Calculated properties

crystal	symmetry	method	result	measured
Na₆TeO₆	R3̄, no. 148	DFT (r2SCAN)	density 3.57 g/cm³; energy above competing phases -31 meV/atom; cohesive energy 3.63 eV/atom	-
SnTiSb	Fddd, no. 70	DFT (r2SCAN)	density 7.31 g/cm³; cohesive energy 3.83 eV/atom; states at Fermi level 0.52 per eV per atom	-
Al2(PO4)(OH)3	C2/m	DFT (r2SCAN)	density 2.68 g/cm³; energy above competing phases -9 meV/atom; cohesive energy 5.23 eV/atom	density 2.77 g/cm³ (augelite)
V₄MnCoO₁₂	C2/m, no. 12	r2SCAN+U	density 4.20 g/cm³; energy above competing phases 0 meV/atom	-
ilmenite AgSbO₃	-	DFT (r2SCAN)	density 6.67 g/cm³; energy above competing phases 19 meV/atom; cohesive energy 3.92 eV/atom	-
Heusler MnNi₂Sb	-	DFT (r2SCAN)	density 8.91 g/cm³; energy above competing phases 109 meV/atom; cohesive energy 3.96 eV/atom; states at Fermi level 0.51 per eV per atom	-
BiTlS₂	R3̄m, no. 166	DFT (r2SCAN)	density 7.26 g/cm³; energy above competing phases -19 meV/atom; cohesive energy 3.06 eV/atom	-
Fe₃Sc₂Si	P6₃/mmc, no. 194	DFT (r2SCAN)	density 5.45 g/cm³; energy above competing phases -46 meV/atom; cohesive energy 4.89 eV/atom; states at Fermi level 0.20 per eV per atom	-
CaPtAl6	P4/mmm	DFT (r2SCAN)	density 4.26 g/cm³; energy above competing phases 25 meV/atom; cohesive energy 4.19 eV/atom; states at Fermi level 0.31 per eV per atom	-
Cu5O2(PO4)2	P-1	r2SCAN+U	density 4.76 g/cm³; energy above competing phases 10 meV/atom	-
WBa₃N₃	P6₃/m, no. 176	DFT (r2SCAN)	density 6.16 g/cm³; energy above competing phases 34 meV/atom; cohesive energy 5.01 eV/atom; states at Fermi level 0.14 per eV per atom	-
Sn₂In₃Au₄Sb	P3m1, no. 156	DFT (PBEsol)	density 10.60 g/cm³; energy above competing phases 24 meV/atom; states at Fermi level 0.37 per eV per atom	-